{"compound": "Al4P2AsSb", "space_group": "Pmm2", "method": "GGA-PBEsol", "computed E_g^dir [eV]": 0.603}
{"compound": "P2Zn3", "space_group": "No. 206", "system": "at 20 GPa", "method": "GGA-PBEsol", "remark": "doubtful: the gap is so narrow that the bands may be crossed or inverted", "computed E_g^dir [eV]": 0.137, "measured": "P2Zn3 (tetragonal, P42/nmc) at ambient pressure: band gap 1.5 eV (direct)"}
{"compound": "Mo2S2SeTe", "space_group": "P3m1", "system": "+1% uniaxial strain along [11-20]", "method": "HSE", "computed E_g^dir [eV]": 0.873}
{"compound": "AlGaN3Y", "space_group": "No. 8", "system": "+3% shear strain between [001] and [100]", "method": "HSE06@PBE", "computed E_g^dir [eV]": 3.757}
{"compound": "PbSi4Ge5", "space_group": "I-4m2", "method": "GFN1-xTB (tight binding)", "remark": "doubtful: the gap is so narrow that the bands may be crossed or inverted", "computed E_g^dir [eV]": 0.141}
{"compound": "Cs3NbO8", "space_group": "No. 121", "method": "HSE06@PBE", "computed E_g^dir [eV]": 5.263}
{"compound": "C2PtRb2", "space_group": "No. 164", "system": "on the lattice of Cs2PtC2", "method": "HSE", "computed E_g^dir [eV]": 1.600}
{"compound": "Hf3ZrO8", "space_group": "Amm2", "system": "+1.5% biaxial strain in the (001) plane", "method": "HSE06@PBE", "computed E_g^dir [eV]": 6.221}
{"compound": "CaO", "system": "at 9 GPa", "method": "HSE06@PBE", "computed E_g^dir [eV]": 5.987, "measured": "CaO (NaCl type, Fm-3m) at ambient pressure: smallest direct gap 6.88 eV (single crystal, 2 K, direct gap at X point)"}
{"compound": "HfSSe", "system": "two-dimensional (2D) nanosheet, +2.25% biaxial strain in its plane", "method": "HSEsol", "computed E_g^dir [eV]": 2.395}
{"compound": "MgPbS2", "space_group": "No. 156", "method": "rev-vdW-DF2", "computed E_g^dir [eV]": 1.562}
{"compound": "Hf2ZrSiO8", "space_group": "Cm", "method": "DFT-LDA", "computed E_g^dir [eV]": 3.621}